r2SCAN-D4/SMD//B3LYP-D4 with no outer waters predicts that the aqueous ligand substitution [La(H2O)9]³⁺ + NH2OH → [La(NH2OH)(H2O)7]³⁺ + 2 H2O (ligand, in any protonation state: hydroxylamine) (remark: the same calculation in ωB97M-V/SMD missed its lab check; the method's mean absolute error on like measurements is 8.8 log units) has a log₁₀ K_bind (25 °C) of -1.4. ωB97M-V/SMD//B3LYP-D4 with no outer waters predicts that the aqueous equilibrium [SnF3]⁻ + F⁻ ⇌ [SnF4]²⁻ (remark: this method missed its lab check; the method's mean absolute error on like measurements is 8.1 log units) has a log₁₀ K_bind (25 °C) of 1.6 and a standard reaction Gibbs energy at 25 °C of -9.2 kJ/mol. PBE0-D3(BJ)/SMD//B3LYP-D4 with 12 explicit outer waters gives the formation of the neutral aqueous complex [CoF2(H2O)4] from [CoF(H2O)5]⁺ and F⁻ with release of H2O (remark: the same calculation in ωB97M-V/SMD missed its lab check; the method's mean absolute error on like measurements is 2.2 log units) a log₁₀ K_bind (25 °C) of -1.9. ωB97M-V/SMD//B3LYP-D4 with 12 explicit outer waters gives the solution-phase equilibrium C3H6NO3⁻ + [Co(H2O)6]²⁺ ⇌ [Co(C3H6NO3)(H2O)4]⁺ + 2 H2O (solvent: water) (ligand, in any protonation state: L-serinate) (remark: this method missed its lab check; the method's mean absolute error on like measurements is 1.8 log units) a log₁₀ K_bind (25 °C) of 9.5 and a standard reaction Gibbs energy at 25 °C of -54.4 kJ/mol. ωB97M-V/SMD//B3LYP-D4 with 12 explicit outer waters plus a DLPNO-CCSD(T) correction found without them gives the inner-sphere complexation of [ZrF2(H2O)6]²⁺ with F⁻ in water to give [ZrF3(H2O)5]⁺ and H2O (remark: the same calculation in ωB97M-V/SMD missed its lab check; the method's mean absolute error on like measurements is 2.3 log units) a log₁₀ K_bind (25 °C) of 4.6. ωB97M-V/SMD//B3LYP-D4 with 12 explicit outer waters gives the ligand exchange [Y(H2O)8]³⁺ + Cl⁻ → [YCl(H2O)7]²⁺ + H2O in water (remark: this method missed its lab check; the method's mean absolute error on like measurements is 1.8 log units; a species may have a lower form) a log₁₀ K_bind (25 °C) of -1.0 and a standard reaction Gibbs energy at 25 °C of 5.8 kJ/mol. DLPNO-CCSD(T)/CBS//B3LYP-D4 plus ωB97M-V/SMD solvation with no outer waters predicts that the aqueous equilibrium [In(HO2)(H2O)5]²⁺ + HO2⁻ ⇌ [In(HO2)2(H2O)5]⁺ (ligand, in any protonation state: peroxide) (remark: the same calculation in ωB97M-V/SMD missed its lab check; the method's mean absolute error on like measurements is 9.5 log units) has a log₁₀ K_bind (25 °C) of 12.5. ωB97M-V/SMD//B3LYP-D4 with 12 explicit outer waters predicts that aqueous complex formation ([In(HO2)(H2O)5]^2+ + HO2^- = [In(HO2)2(H2O)4]^+ + H2O) (ligand, in any protonation state: peroxide) (remark: this method missed its lab check; the method's mean absolute error on like measurements is 1.8 log units; a structure keeps a stray imaginary mode) has a log₁₀ K_bind (25 °C) of 3.7 and a standard reaction Gibbs energy at 25 °C of -21.2 kJ/mol. LC-ωPBE-D3(BJ)/SMD//B3LYP-D4 with no outer waters predicts that the substitution of C3H3N2⁻ for H2O in aqueous [Co(H2O)6]³⁺ to form [Co(C3H3N2)(H2O)5]²⁺ (ligand, in any protonation state: imidazole) (remark: the same calculation in ωB97M-V/SMD missed its lab check; the method's mean absolute error on like measurements is 8.8 log units; a ligand is largely a radical, so the oxidation state is only formal) has a log₁₀ K_bind (25 °C) of 39.3. r2SCAN-D4/SMD//B3LYP-D4 with no outer waters gives the ligand substitution [Cu(H2O)6]²⁺ + NH3 ⇄ [Cu(NH3)(H2O)4]²⁺ + 2 H2O in aqueous medium (remark: the same calculation in ωB97M-V/SMD missed its lab check; the method's mean absolute error on like measurements is 8.8 log units) a log₁₀ K_bind (25 °C) of 8.1. LC-ωPBE-D3(BJ)/SMD//B3LYP-D4 with no outer waters predicts that the aqueous binding of C2O4²⁻ to [Sn(H2O)5]²⁺ yielding [Sn(C2O4)(H2O)2] + 3 H2O (ligand, in any protonation state: oxalate) (remark: the same calculation in ωB97M-V/SMD missed its lab check; the method's mean absolute error on like measurements is 8.8 log units) has a log₁₀ K_bind (25 °C) of 22.5. r2SCAN-D4/SMD//B3LYP-D4 with no outer waters gives Cu(C2H3N3)(H2O)2+ + C2H3N3 = Cu(C2H3N3)2+ + 2 H2O (in water) (ligand, in any protonation state: 1,2,4-triazole) (remark: the same calculation in ωB97M-V/SMD missed its lab check; the method's mean absolute error on like measurements is 8.8 log units) a log₁₀ K_bind (25 °C) of 4.8. ωB97M-V/SMD//B3LYP-D4 with no outer waters gives the aqueous equilibrium [Zn(H2O)6]²⁺ + CH4N2S ⇌ [Zn(CH4N2S)(H2O)5]²⁺ + H2O (ligand, in any protonation state: thiourea) (remark: this method missed its lab check; the method's mean absolute error on like measurements is 8.1 log units) a log₁₀ K_bind (25 °C) of -0.6 and a standard reaction Gibbs energy at 25 °C of 3.2 kJ/mol. PBE0-D3(BJ)/SMD//B3LYP-D4 with 12 explicit outer waters gives the aqueous ligand substitution [PdCl2(H2O)2] + Cl⁻ → [PdCl3(H2O)]⁻ + H2O (remark: the same calculation in ωB97M-V/SMD missed its lab check; the method's mean absolute error on like measurements is 2.2 log units) a log₁₀ K_bind (25 °C) of 1.8. ωB97M-V/C-PCM//B3LYP-D4 with no outer waters gives the aqueous complex-formation reaction Ag(H2O)5⁺ + C6H4N3⁻ = Ag(C6H4N3)(H2O)⁰ + 4 H2O (ligand, in any protonation state: benzotriazole) (remark: the same calculation in ωB97M-V/SMD missed its lab check; a structure keeps a stray imaginary mode) a log₁₀ K_bind (25 °C) of 8.3. ωB97M-V/SMD//B3LYP-D4 with 12 explicit outer waters gives the aqueous equilibrium [In(H2O)6]³⁺ + C4H4O5²⁻ ⇌ [In(C4H4O5)(H2O)3]⁺ + 3 H2O (ligand, in any protonation state: L-malate) (remark: this method missed its lab check; the method's mean absolute error on like measurements is 1.8 log units) a log₁₀ K_bind (25 °C) of 8.9 and a standard reaction Gibbs energy at 25 °C of -50.7 kJ/mol. r2SCAN-D4/SMD//B3LYP-D4 with 12 explicit outer waters gives the aqueous complex-formation reaction Cu(H2O)4⁺ + C7H5O2⁻ = Cu(C7H5O2)(H2O)⁰ + 3 H2O (ligand, in any protonation state: benzoate) (remark: the same calculation in ωB97M-V/SMD missed its lab check; the method's mean absolute error on like measurements is 1.9 log units) a log₁₀ K_bind (25 °C) of 2.6. LC-ωPBE-D3(BJ)/SMD//B3LYP-D4 with no outer waters predicts that the binding of C3H2O4²⁻ to [Ru(H2O)6]³⁺ in water to give [Ru(C3H2O4)(H2O)4]⁺ and 2 H2O (ligand, in any protonation state: malonate) (remark: the same calculation in ωB97M-V/SMD missed its lab check; the method's mean absolute error on like measurements is 8.8 log units) has a log₁₀ K_bind (25 °C) of 27.1. PBE0-D3(BJ)/SMD//B3LYP-D4 with 12 explicit outer waters gives the aqueous equilibrium [Mg(H2O)6]²⁺ + C5H7O2⁻ ⇌ [Mg(C5H7O2)(H2O)4]⁺ + 2 H2O (ligand, in any protonation state: acetylacetonate) (remark: the same calculation in ωB97M-V/SMD missed its lab check; the method's mean absolute error on like measurements is 2.2 log units) a log₁₀ K_bind (25 °C) of 9.5. PBE0-D3(BJ)/SMD//B3LYP-D4 with 12 explicit outer waters predicts that the substitution of C2F3O2⁻ for H2O in aqueous [Fe(H2O)6]³⁺ to form [Fe(C2F3O2)(H2O)5]²⁺ (ligand, in any protonation state: trifluoroacetate) (remark: the same calculation in ωB97M-V/SMD missed its lab check; the method's mean absolute error on like measurements is 2.2 log units) has a log₁₀ K_bind (25 °C) of 1.5. LC-ωPBE-D3(BJ)/SMD//B3LYP-D4 with no outer waters gives the aqueous equilibrium [Hg(H2O)6]²⁺ + C6H4N3⁻ ⇌ [Hg(C6H5N3)(OH)(H2O)2]⁺ + 3 H2O (ligand, in any protonation state: benzotriazole) (remark: the same calculation in ωB97M-V/SMD missed its lab check; the method's mean absolute error on like measurements is 8.8 log units) a log₁₀ K_bind (25 °C) of 21.6. ωB97M-V/SMD//B3LYP-D4 with 12 explicit outer waters predicts that the aqueous equilibrium [VOF(H2O)4]⁺ + F⁻ ⇌ [VOF2(H2O)3] + H2O (remark: this method missed its lab check; the method's mean absolute error on like measurements is 1.8 log units) has a log₁₀ K_bind (25 °C) of 2.7 and a standard reaction Gibbs energy at 25 °C of -15.4 kJ/mol. LC-ωPBE-D3(BJ)/SMD//B3LYP-D4 with no outer waters gives the reaction of [Bi(H2O)8]³⁺ with C3H4N2 in water to yield [Bi(C3H4N2)(H2O)7]³⁺ and H2O (ligand, in any protonation state: imidazole) (remark: the same calculation in ωB97M-V/SMD missed its lab check; the method's mean absolute error on like measurements is 8.8 log units) a log₁₀ K_bind (25 °C) of 4.6. r2SCAN-D4/SMD//B3LYP-D4 with no outer waters gives the aqueous ligand substitution [Fe(C2H9N2)(OH)(H2O)4]³⁺ + C2H8N2 → [Fe(C2H8N2)2(H2O)2]³⁺ + 3 H2O (ligand, in any protonation state: ethylenediamine) (remark: the same calculation in ωB97M-V/SMD missed its lab check; the method's mean absolute error on like measurements is 8.8 log units) a log₁₀ K_bind (25 °C) of 9.9.